| Crystal | Case | Theory | Remark | Result |
|---|---|---|---|---|
| the reaction Ru(C6H6)(chd)* → Ru(chd)* + C6H6* on Al-terminated RuAl(100) precovered with 4.3 C2H5 per nm² | 1.61 nm² cell, chd: 1,3-cyclohexadiene | harmonic transition-state theory on optB88-vdW//rev-vdW-DF2 | the same calculation in rev-vdW-DF2 missed its lab check on clean surfaces' barriers; the barrier may be too high, as the path starts above the reactants' lowest state; the saddle has no imaginary mode on a rigid slab; may be too fast, as any rise to the separated fragments isn't counted | log10(kf/s⁻¹) at 200 °C -7.3; log10(kf/s⁻¹) at 300 °C -4.0; log10(kf/s⁻¹) at 400 °C -1.7; log10 of the reactive sticking probability at 300 °C, assuming no blocking by the layer -15.5 |
| dissociation step *COOH → *CO + *OH on the (100) facet of Rh | - | harmonic transition-state theory on r2SCAN+rVV10//rev-vdW-DF2 | the same calculation in rev-vdW-DF2 missed its lab check on barriers; the saddle is mainly another motion than the bond's breaking | log10(kf/s⁻¹) at 200 °C 6.7; log10(kf/s⁻¹) at 300 °C 7.9; log10(kf/s⁻¹) at 400 °C 8.8; log₁₀(k_−1/s⁻¹), reverse step, per site with θ = 1 for each reacting adsorbate, T = 300 °C 0.9 |
| CHCHN(ads) → C2H2(ads) + N(ads) on Al-terminated NiAl(100) | - | harmonic transition-state theory on r2SCAN+rVV10//rev-vdW-DF2 | the same calculation in rev-vdW-DF2 missed its lab check on barriers; a much lower path may exist | log10(kf/s⁻¹) at 200 °C -6.7; log10(kf/s⁻¹) at 300 °C -3.2; log10(kf/s⁻¹) at 400 °C -0.8; log₁₀(k_−1/s⁻¹), reverse step, per site with θ = 1 for each reacting adsorbate, T = 300 °C -5.8 |
| the reaction Ru(C2H5)Cp(CO)2* → Ru(C2H5)(CO)2* + (Cp)* on Ru(0001) precovered with 7.5 CO per nm² | 1.59 nm² cell | harmonic transition-state theory on RPBE//rev-vdW-DF2 | DFT didn't follow the whole path; may be too fast, as any rise to the separated fragments isn't counted; the reactant is unbound in this method, so this means little | log10(kf/s⁻¹) at 200 °C -11.0; log10(kf/s⁻¹) at 300 °C -6.8; log10(kf/s⁻¹) at 400 °C -3.7 |